We ran DFT-HSE06 on Mo on the Hf site in m-HfO2 (net spin moment: 1 μB for charge -3, 0 μB for charge -4, metastable defect configuration for charge -3) (remark: one charge is never the lowest (negative U); such values missed their lab check) and found that its Franck–Condon shift dFC in charge state -3, from the geometry of charge state -4 is 0.93 eV, its Huang–Rhys factor in charge state -3, starting from the geometry of charge state -4 is 29, its energy of the effective phonon mode at charge -3, 1D configuration coordinate for the -3/-4 transition is 26 meV, its Franck–Condon shift dFC in charge state -4, from the geometry of charge state -3 is 0.88 eV, its Huang–Rhys factor in charge state -4, starting from the geometry of charge state -3 is 25 and its energy of the effective phonon mode at charge -4, 1D configuration coordinate for the -3/-4 transition is 27 meV.

When Re on the Si site in alpha-quartz SiO2 (space group No. 154) (net spin moment: 1 μB for charge 0, 2 μB for charge -1, metastable defect configuration for charge -1) is calculated with DD-r2SCAN (remark: a lower electronic state was found; such values missed their lab check), the Franck–Condon shift dFC in charge state 0, from the geometry of charge state -1 is 1.43 eV, the Huang–Rhys factor in charge state 0, starting from the geometry of charge state -1 is 40, the energy of the effective phonon mode at charge 0, 1D configuration coordinate for the 0/-1 transition is 30 meV, the Franck–Condon shift dFC in charge state -1, from the geometry of charge state 0 is 1.59 eV, the Huang–Rhys factor in charge state -1, starting from the geometry of charge state 0 is 40 and the energy of the effective phonon mode at charge -1, 1D configuration coordinate for the 0/-1 transition is 33 meV.

When P on Si's site in beta-Si3N4 (space group P63/m) (net spin 0 μB at charge -1 and 1 μB at charge -2) is calculated with DFT-r2SCAN (remark: it has rearranged away from the named sites; one charge is never the lowest (negative U); such values missed their lab check), the Franck–Condon shift dFC in charge state -1, from the geometry of charge state -2 is 1.97 eV, the Huang–Rhys factor in charge state -1, starting from the geometry of charge state -2 is 28, the energy of the effective phonon mode at charge -1, 1D configuration coordinate for the -1/-2 transition is 67 meV, the energy of the effective phonon mode at charge -2, 1D configuration coordinate for the -1/-2 transition is 38 meV and the free-to-bound emission linewidth at 0 K (hole capture in charge state -2) is 0.64 eV.